[DFT (PBEsol)] Al1 La3 S7 V1 (space group P63), neutral Vac_La, 24 atoms/cell (remark: not the ground state; doubtful: the moment doesn't fit the electron count, so bands are partly filled on this k-mesh): D(E) averaged from about 0.4 eV below to about 0.4 eV above EF = 0.273 states/eV per atom, spin polarisation of the electronic states near the Fermi level = 60.59 %, total magnetic moment per cell = 2.648 μ_B, maximum local spin moment = 1.200 μ_B
[HISS] Se2 Ti1 (space group Fd-3m), (001) face, 10.0 Å thick (remark: doubtful: it includes the strain energy of another functional's geometry): surface energy σ = 0.35 J/m²
[hybrid DFT (HSE06)] Pt1 Rh3 (space group I4/mmm), (100) face, 5.7 Å thick: calculated band gap Eg = 0.00 eV
[DFT (r2SCAN)] WZn6 (space group Fm-3m), Ag substituting for Zn, 1 in 24: substitution energy = 1.17 eV
[vdW-DF2] La8 Pt2 Ru3 (space group P-1): D(E) averaged from about 0.4 eV below to about 0.4 eV above EF = 0.725 states/eV per atom
[PET-OMAD-S (machine-learned potential)] Ca1 Cu2 Ga2 Sc1 (space group P-3m1): elastic tensor component C44 = 28.05 GPa, Hill-averaged Poisson ratio = 0.251, polycrystalline longitudinal elastic wave velocity vl = 4.768 km s⁻¹, vt (polycrystal) = 2.748 km s⁻¹, elastic Debye temperature θD = 346.2 K
[hybrid DFT (HSE06)] Cl6 Mn1 Na2 Pb1 (space group R3), neutral Cl_i, 30-site supercell, all Δμ = 0 relative to the elemental phases: defect formation enthalpy ΔHf = 0.95 eV
[r2SCAN+D3(BJ)-ATM] Cd5 Se1 Te5 Zn1 (space group Cm): calculated largest spacing between adjacent energy levels near the Fermi level = 0.925 eV, calculated E_LUMO − E_HOMO = 0.925 eV
[DFT (LDA)] Hg1 Te3 Zn2 (space group I-4m2), (100) face, 8.8 Å thick (remark: doubtful: it includes the strain energy of another functional's geometry): surface energy σ = 0.35 J/m²
[DFT (r2SCAN)] Ca4 La1 Sr2 (space group P3m1), neutral Sr_La, 28 atoms/cell: average outward displacement of the defect's nearest neighbors = 0.030 Å, largest displacement of a host atom = 0.064 Å
[DFT (r2SCAN)] MgZrGe2O7 (space group C2), neutral O vacancy (site 3 of 4), 33-atom cell, from the pure elements: defect formation enthalpy ΔHf = 3.16 eV
[r2SCAN+SOC] ordered AlAs0.4Sb0.6 (space group R3m): directional harmonic mean hole mass ⟨1/mh*⟩⁻¹ = 0.224 m0
[DFT (r2SCAN)] Ag1 Mo1 Pt2 (space group P4/mmm), neutral Pt_Mo, 32-site supercell, all Δμ = 0 relative to the elemental phases: defect formation enthalpy ΔHf = 0.56 eV
[MACE-MPA-0 (machine-learned potential)] Re2WNi12 (space group I4/m): polycrystalline shear modulus in the Voigt-Reuss-Hill approximation = 114.8 GPa, modulus of elasticity (Hill average) = 298.1 GPa, elastic tensor component C11 = 358.0 GPa, elastic tensor component C12 = 174.0 GPa, elastic tensor component C13 = 199.2 GPa, elastic tensor component C33 = 358.2 GPa
[DFT (PBEsol)] As1 Cu4 (space group I4/m), (110) face, 4.1 Å thick: surface energy σ = 1.78 J/m²
[DFT (r2SCAN)] Ag1 Au1 Br4 Cl2 Cs2 (space group I4/mmm): lattice parameter a = 7.664 Å, unit-cell parameter c = 11.28 Å
[DFT (r2SCAN)] Al4 As1 Ga2 Sb5 (space group Pmm2), Pb_Ga, sublattice concentration 1/8: calculated largest spacing between adjacent energy levels near the Fermi level = 0.472 eV, calculated E_LUMO − E_HOMO = 0.000 eV
[DFT (r2SCAN)] SrBiCuS2Te (space group Cmcm): me* = 0.30 m0
[DFT (LDA)] Cu2 Ta1 Zn3 (space group P4/mmm), neutral Cu_Ta, 24-site supercell, all Δμ = 0 relative to the elemental phases (remark: doubtful: it includes the strain energy of another functional's geometry): defect formation enthalpy ΔHf = 1.13 eV
[DFT (PBEsol)] ZnN6 (space group C2), Mg substituting for Zn, 1 in 6: substitution energy = -2.07 eV
[DFT (r2SCAN)] Rh2Pd7 (space group P-31m), (10-10) surface, 16.3 Å film: surface energy σ = 2.00 J/m²
[DFT (PBEsol)] La3Rh2NiSn3 (space group P-62m): atomic volume = 21.9 Å^3/atom
[DFT (PBEsol)] Ga1 La2 Pt1 (space group P21/m) (remark: without LO-TO splitting): maximum zone-center phonon frequency (no LO-TO splitting) = 159 cm^-1
[DFT (PBEsol)] Hf2 S6 Sn1, freestanding sheet: ionization potential = 6.54 eV